Simulation summary

Calculations on Ba₂SiF₈ in C2/m with r²SCAN+D3(BJ) yield a lowest optical phonon at the zone centre (negative if imaginary) of 51.26 cm⁻¹, a mean electronic relative permittivity of 2.092 and a long-wavelength refractive index (mean over directions) of 1.446.

Calculations on Mg₂ScPt₃ in P4/mmm with HSE12 yield a lowest optical phonon at the zone centre (negative if imaginary) of 84.21 cm⁻¹.